{"compound": "InGaZnO4 in the amorphous phase", "system": "In atom (neighbours O at 2.05, 2.06, 2.16 and 2.25 Å; nearest metal In at 3.15 Å; 2.19 Å from the defect) at an O vacancy (charge +1; the missing O was bonded to 2 In and 1 Zn; nearest metals In at 1.9 Å, In at 2.2 Å, Zn at 2.5 Å, Ga at 3.4 Å and Ga at 3.6 Å)", "method": "HSE06 on r2SCAN geometries", "remark": "not checked against measurements; a learned potential made the glass; this method's Ga and In couplings were 30 to 70% too small in two measured radicals; the isotropic part lacks core polarization; this form is never the stable one in HSE06", "isotropic ¹¹⁵In hyperfine coupling [MHz]": 1018, "principal ¹¹⁵In hyperfine value (smallest in size) [MHz]": 974, "principal ¹¹⁵In hyperfine value (middle in size) [MHz]": 977, "principal ¹¹⁵In hyperfine value (largest in size) [MHz]": 1103}